{"compound": "tetragonal BaMgAgGe2", "space_group": "#119", "method": "AM05", "density of states within about 0.4 eV of the Fermi level [states/eV per atom]": 0.291}